DFT results

Q: What does HSE06 give for a substitutional nickel impurity at the silicon site in glassy O₀.₆₆₆₇Hf₀.₁₆₆₇Si₀.₁₆₆₇ (avg. over sites) (remark: this method missed its lab check; a learned potential made the glass; only 3 of 6 sites gave a value; often inside a band)?
A: The vertical level position in the gap measured from E_V, charge change -2 to -3 is 6.89 eV and the E_C − E_t, vertical transition -2 → -3 is -0.94 eV.

Q: What does HSE06 give for Ba on Si's site in amorphous Si2N2O (mean over sites) (remark: this method missed its lab check in oxides; a learned potential made the glass; only 3 of 6 sites gave a value)?
A: The vertical level position in the gap measured from E_V, charge change -1 to -2 is 3.21 eV and the E_C − E_t, vertical transition -1 → -2 is 1.64 eV.